Computed values

Sr2Cu2ZrS5 (C2/m); DFT (r2SCAN); volume 20.7 Å^3/atom
TaCoGe (Pnma); DFT (r2SCAN); ΔEf -0.36 eV/atom
PmSe (Fm3̄m); r2SCAN+rVV10; G 35 GPa; Young's modulus E 92 GPa
In₄SnO₈ (C2/m); hybrid DFT (HSE06); BTE-calculated κ_latt in the direction of easiest heat flow at 300 K (DFT-HSE06) 15.31 W/m-K
Y6C2O2N (C2/m); hybrid DFT (HSE06); D_calc 5.48 g/cm^3; E_hull (compound itself excluded from the hull) 13 meV per atom
Li2CdTiO4 (Pmn21); hybrid DFT (HSE06); theoretical smallest direct gap 5.11 eV; theoretical band gap in the presence of spin-orbit coupling 4.77 eV; D_calc 4.09 g/cm^3; E_hull (compound itself excluded from the hull) 15 meV per atom
LiPN2 (I-42d); PBEsol, with HSE06's band energies; percentage of n-type resistivity due to acoustic-phonon scattering, rounded to the nearest 5% 20 %; electron transport lifetime τtr 77 fs; electron mobility along the highest-mobility axis (full matrix elements) 320 cm² V⁻¹ s⁻¹; thermopower magnitude at an electron density of 10¹⁸ cm⁻³ from the same model 340 uV/K; HSE06 electron DOS effective mass 0.44 m_0; relative contribution of acoustic modes to the resistivity of holes, to the nearest 5% 15 %
InSb₂Te₄ (R3̄m); r2SCAN+rVV10; ratio of the second-largest to the largest principal plasma energy 1; solar absorption efficiency of a flat surface 38 %; visible light transmission (VLT) at 10 nm film thickness 11 %; negative of the ratio of the real to the imaginary part of the permittivity at 633 nm 0.00; 633 nm reflectivity 59 %; polarised reflectance contrast ΔR at 633 nm 4 points
α-MgSO₄; HSE06's gap, shifted by Allen-Heine-Cardona theory (r2SCAN) and a learned potential's expansion (of a structure that only it relaxed); band gap at 300 K using r2SCAN phonons 6.91 eV
NaLuMgMoO6 (P21); hybrid DFT (HSE06); theoretical Eg 4.05 eV
FeUO₄ (Pca2₁); r2SCAN+U; K0 128 GPa
Mn12Ge5 (I4/m), (121) surface; DFT (r2SCAN); work function Φ 3.71 eV